Simulation summary

Q: What does HISS give for a Ga vacancy with added 3 H near the interface of amorphous SiO₂ on amorphous InGaZnO₄ (z = 2.6 Å into amorphous InGaZnO₄, with z = 0 at interface 1) (remark: one site in one model; the defect moves or rebonds away from this site; includes a wider rearrangement of the stack; an unsure charge correction; the passivant doesn't stay bonded at the defect; not checked against measurements)?
A: The binding energy against dissociation into 3 free H atoms (positive = bound), at E_F = E_V of amorphous InGaZnO₄ is 17.37 eV.